Computed values

compound  space group  system  method  remark  result
NiSi2  Fm-3m  fluorite structure, (111)[11-2] shear, other stress components relaxed  r2SCAN  this method missed its lab check  ideal shear strength (first maximum of the true stress) 13.8 GPa; normalized ideal shear strength τ_max/G 0.335
GaAs  F-43m  ordered alloy formed by replacing 1 out of every 8 As atoms with P, F-43m Ga8As7P cell, zero net charge, (111)[11-2] shear deformation with all other strains free to relax  RPBE  not checked against measurements; earlier instabilities weren't tested  ideal shear strength (first maximum of the true stress) 5.43 GPa; engineering shear strain at peak shear stress 31.5 %; relative change in theoretical shear strength compared with the undoped material 2.4 %
BeSe  F-43m  in shear on (111) along [-1-12], other stresses relaxed  RPBE  the same calculation in r2SCAN missed its lab check  ideal shear strength (first maximum of the true stress) 12.7 GPa
In2O3  Ia-3  C-type structure, [1-11] shear on the (011) plane, all other stress components zero  RPBE  the same calculation in r2SCAN missed its lab check; earlier instabilities weren't tested  ideal shear strength (first maximum of the true stress) 9.74 GPa
Mo3Si  Pm-3n  structure type Cr3Si, shear plane (001), shear direction [010], other σ_ij = 0  RPBE  the same calculation in r2SCAN missed its lab check; in r2SCAN an instability sets in before the peak  ideal shear strength (first maximum of the true stress) 21.5 GPa
Pt2Si  I4/mmm  pure shear stress on the (010) plane in the [100] direction  r2SCAN  this method missed its lab check; the crystal gives way abruptly  ideal shear strength (first maximum of the true stress) 6.64 GPa
AlAs  F-43m  (111)[11-2] shear with a fixed superimposed hydrostatic pressure of 8 GPa, other stresses relaxed to their hydrostatic values, stress and strain in excess of the hydrostatic preload  PBEsol  not checked against measurements  ideal shear strength (first maximum of the true stress) 3.29 GPa; engineering shear strain at peak shear stress 24.5 %
CoFe  Pm-3m  in shear on (112) along [-1-11], other stresses relaxed  PBEsol  this method missed its lab check  ideal shear strength (first maximum of the true stress) 6.63 GPa; normalized ideal shear strength τ_max/G 0.092
Ru  Fm-3m  (111)[11-2] shear with a fixed superimposed hydrostatic pressure of 4 GPa, other stresses relaxed to their hydrostatic values, stress and strain in excess of the hydrostatic preload  PBEsol  not checked against measurements; in r2SCAN an instability sets in before the peak  ideal shear strength (first maximum of the true stress) 25.3 GPa; engineering shear strain at peak shear stress 21 %
NbN  Fm-3m  pure shear stress on the (001) plane in the [100] direction  r2SCAN  this method missed its lab check; in r2SCAN the structure is unstable, or nearly so, even before it's strained; earlier instabilities weren't tested  ideal shear strength (first maximum of the true stress) 6.96 GPa; normalized ideal shear strength τ_max/G 0.107